At the DFT-r2SCAN level, amorphous Si0.9P0.1O1.76N0.2/GaN (remark: a learned potential made the glass) shows a volumetric mass density of the gate dielectric of 2.283 g cm⁻³ and an ion-clamped dielectric constant of the insulator of 2.258.
According to r²SCAN+rVV10 with HSE06 band edges, monolayer SnS2 on a RuO2(110) electrode (remark: this method failed a lab check: a barrier's change between two contacts, against spectra) has an E_c − E_F at the interface of 0.641 eV and an E_F − E_v at the interface of 1.822 eV.
According to r²SCAN+rVV10, Ni2Si(001) deposited on As2Se3(010) (remark: this method failed a lab check: work of separation) has a work of separation (WoS) of 1.21 J/m^2.
According to r²SCAN with HSE06 band edges, largely disordered Os3Ca/amorphous HfO2, interfacial oxygen 4.5 nm⁻² (remark: a learned potential made the glass; doubtful) has an E_F − E_v at the interface of 4.015 eV.